Computed values

According to r2SCAN, monoclinic intermetallic Sc<sub>8</sub>NiCu<sub>2</sub> [C2/m, #12] has a magnitude of the Cu quadrupole coupling constant of 21.7 MHz and a highest pure quadrupole resonance frequency of copper of 11.3 MHz.
According to r2SCAN, tetragonal intermetallic TiTaMoMn [P4mm, #99] has a mass density of 9.96 g/cm3.
According to r2SCAN, tetragonal intermetallic Pt<sub>9</sub>AgIn<sub>2</sub> [P4/mmm, #123] has a resistivity–mean free path product along the worst axis of 10.5 ×10⁻¹⁶ Ω m².
At the r2SCAN level, tetragonal intermetallic Sc<sub>2</sub>IrCu [P4/mmm, #123] shows a resistivity–mean free path product along the worst axis of 13.6 ×10⁻¹⁶ Ω m².